Simulation summary

harmonic transition-state theory on r2SCAN+rVV10//rev-vdW-DF2 run on dissociation of adsorbed HCOOH into adsorbed CHOH and O on PF3-precovered Ru(0001) (2.9 PF3 per nm²), slab cell with a surface area of 1.02 nm² (remark: the same calculation in rev-vdW-DF2 missed its lab check on clean surfaces' barriers) finished: log10 of the forward rate coefficient in s⁻¹ at 200 °C = 4.2, log10 of the forward rate coefficient in s⁻¹ at 300 °C = 5.5, log10 of the forward rate coefficient in s⁻¹ at 400 °C = 6.5
r2SCAN+rVV10 on rev-vdW-DF2 geometries run on clean RuO2(110) surface, ordered monolayer of the carboxylic acid C5H10O2 (R-COOH → RCOO* + H*, R = butyl, H* on a surface anion), 2.55 molecules per square nanometre, with 1 in the computational cell (remark: not checked against measurements; r2SCAN+rVV10's magnetism here may be an artefact) finished: bare-substrate work function = 5.61 eV
DFT-r2SCAN run on ScAl (space group Pm-3m), cobalt replacing aluminum (remark: not checked against measurements) finished: solution energy of Co relative to bulk Co and bulk Al = 0.04 eV
DFT-r2SCAN run on monoclinic zirconium(IV) oxide, vacancy–tantalum complex (V_O–Ta_Zr), charge state -3, at the O site coordinated by 3 Zr at 2.05–2.16 Å finished: QTAIM charge of a single O atom 2.2 Å away from the defect centre = -1.28 e, QTAIM charge of a single Zr atom 2.2 Å away from the defect centre = 1.93 e, avg. Bader charge (2 O sites, 2.3 Å from defect center) = -1.33 e, QTAIM charge of a single Zr atom 2.3 Å away from the defect centre = 2.18 e, QTAIM charge of a single O atom 2.5 Å away from the defect centre = -1.36 e, QTAIM charge of a single O atom 3.0 Å away from the defect centre = -1.32 e